Simulation summary

Crystal	Symmetry	Method	Remark	Result
ZrZn	Pm-3m	r2SCAN with spin–orbit coupling	The undoped crystal's own electrons and holes change the coefficient by 10 μV/K or more up to 10²¹ per cm³ at 300 K, up to 10²¹ at 600 K and up to 10²¹ at 900 K, and the second set's often at heavier doping and lower temperature too. Those values hang on the overlap, and on giving electrons and holes the same relaxation time. HSE06 gives these bands no gap	number density of carriers of each sign without doping at 300 K 3.3e+20 cm⁻³; number density of carriers of each sign without doping at 600 K 4.7e+20 cm⁻³; number density of carriers of each sign without doping at 900 K 7.2e+20 cm⁻³
B<sub>2</sub>CS	I-42d	r2SCAN with spin–orbit coupling	-	number density of carriers of each sign without doping at 900 K 3.5e+15 cm⁻³
AgAuIn<sub>2</sub>O<sub>4</sub>	P-6m2	HSE06 with spin–orbit coupling	-	number density of carriers of each sign without doping at 600 K 4e+17 cm⁻³; number density of carriers of each sign without doping at 900 K 4.5e+18 cm⁻³
tungsten trioxide	Pbcm	r2SCAN with spin–orbit coupling	-	number density of carriers of each sign without doping at 900 K 3.6e+15 cm⁻³
pyrite platinum pernitride	-	r2SCAN with spin–orbit coupling	-	number density of carriers of each sign without doping at 900 K 1.4e+16 cm⁻³
BiInTe2	R3m	r2SCAN with spin–orbit coupling	The undoped crystal's own electrons and holes change the coefficient by 10 μV/K or more up to 10²⁰ per cm³ at 300 K, up to 10²⁰ at 600 K and up to 10²⁰ at 900 K, and the second set's often at heavier doping and lower temperature too. Those values hang on the overlap, and on giving electrons and holes the same relaxation time. r2SCAN can close a real gap. HSE06 gives these bands no gap	number density of carriers of each sign without doping at 300 K 3.7e+19 cm⁻³; number density of carriers of each sign without doping at 600 K 6.1e+19 cm⁻³; number density of carriers of each sign without doping at 900 K 1.1e+20 cm⁻³
Ca<sub>6</sub>Sn<sub>2</sub>NF	Fm-3m	HSE06 with spin–orbit coupling	-	number density of carriers of each sign without doping at 300 K 2.3e+14 cm⁻³; number density of carriers of each sign without doping at 600 K 1.1e+17 cm⁻³; number density of carriers of each sign without doping at 900 K 1.2e+18 cm⁻³
CaAg<sub>4</sub>F<sub>6</sub>	P1	r2SCAN with spin–orbit coupling	The undoped crystal's own electrons and holes change the coefficient by 10 μV/K or more up to 10¹⁸ per cm³ at 600 K and up to 10¹⁹ at 900 K, and the second set's often at heavier doping and lower temperature too. Those values, of which some even have their sign reversed, hang on the gap, and on giving electrons and holes the same relaxation time. r2SCAN usually makes a gap too narrow. HSE06 gives these bands a gap of 2.35 eV; The holes are so heavy that they may hop rather than move in bands, which the calculation assumes	number density of carriers of each sign without doping at 600 K 1.4e+16 cm⁻³; number density of carriers of each sign without doping at 900 K 7.2e+17 cm⁻³
Ba<sub>2</sub>CaBi<sub>2</sub>	Cmc2<sub>1</sub>	HSE06 with spin–orbit coupling	-	number density of carriers of each sign without doping at 600 K 3.8e+15 cm⁻³; number density of carriers of each sign without doping at 900 K 1.8e+17 cm⁻³
C<sub>6</sub>H<sub>4</sub>N<sub>10</sub>S<sub>2</sub>Zn	C2/c	r2SCAN with spin–orbit coupling	The undoped crystal's own electrons and holes change the coefficient by 10 μV/K or more up to 10¹⁸ per cm³ at 900 K, and the second set's often at heavier doping and lower temperature too. Those values hang on the gap, and on giving electrons and holes the same relaxation time. r2SCAN usually makes a gap too narrow. HSE06 gives these bands a gap of 2.39 eV; The holes are so heavy that they may hop rather than move in bands, which the calculation assumes	number density of carriers of each sign without doping at 900 K 1.1e+17 cm⁻³
cubic DyCu₄In	No. 216	r2SCAN with spin–orbit coupling	The undoped crystal's own electrons and holes change the coefficient by 10 μV/K or more up to 10²¹ per cm³ at 300 K, up to 10²¹ at 600 K and up to 10²¹ at 900 K, and the second set's often at heavier doping and lower temperature too. Those values hang on the overlap, and on giving electrons and holes the same relaxation time. r2SCAN can close a real gap. In the DFT code and without spin-orbit coupling, HSE06 gives these bands no gap	number density of carriers of each sign without doping at 300 K 9.8e+19 cm⁻³; number density of carriers of each sign without doping at 600 K 1.3e+20 cm⁻³; number density of carriers of each sign without doping at 900 K 1.9e+20 cm⁻³
Mg<sub>3</sub>Nb<sub>6</sub>O<sub>11</sub>	P-3m1	HSE06 with spin–orbit coupling	-	number density of carriers of each sign without doping at 600 K 3.2e+15 cm⁻³; number density of carriers of each sign without doping at 900 K 3.1e+17 cm⁻³
tetragonal TmAgTe₂	No. 113	r2SCAN with spin–orbit coupling	The undoped crystal's own electrons and holes change the coefficient by 10 μV/K or more up to 10¹⁸ per cm³ at 900 K, and the second set's often at heavier doping and lower temperature too. Those values hang on the gap, and on giving electrons and holes the same relaxation time. r2SCAN usually makes a gap too narrow. In the DFT code and without spin-orbit coupling, HSE06 gives these bands a gap of 1.40 eV	number density of carriers of each sign without doping at 600 K 2.7e+15 cm⁻³; number density of carriers of each sign without doping at 900 K 1.6e+17 cm⁻³
Ir<sub>3</sub>Ge<sub>7</sub>	Im-3m	HSE06 with spin–orbit coupling	-	number density of carriers of each sign without doping at 300 K 1.5e+20 cm⁻³; number density of carriers of each sign without doping at 600 K 1.9e+20 cm⁻³; number density of carriers of each sign without doping at 900 K 2.6e+20 cm⁻³
ZnIn<sub>2</sub>SnP<sub>4</sub>	I-42m	r2SCAN with spin–orbit coupling	-	number density of carriers of each sign without doping at 600 K 4.8e+14 cm⁻³; number density of carriers of each sign without doping at 900 K 3.4e+16 cm⁻³
CuNb<sub>13</sub>O<sub>33</sub>	C2/m	r2SCAN with spin–orbit coupling	The undoped crystal's own electrons and holes change the coefficient by 10 μV/K or more up to 10¹⁹ per cm³ at 900 K, and the second set's often at heavier doping and lower temperature too. Those values, of which some even have their sign reversed, hang on the gap, and on giving electrons and holes the same relaxation time. r2SCAN usually makes a gap too narrow. HSE06 gives these bands a gap of 1.96 eV; The holes are so heavy that they may hop rather than move in bands, which the calculation assumes	number density of carriers of each sign without doping at 600 K 1.6e+16 cm⁻³; number density of carriers of each sign without doping at 900 K 6.5e+17 cm⁻³